First-principles data

Compound; Space group; Method; Computed Eg [eV]
Rb3TlF4; Pm-3m; DD-r2SCANH with spin-orbit coupling; 6.72
MgGa(CN2)N; P3m1; HSE06 hybrid DFT; 3.69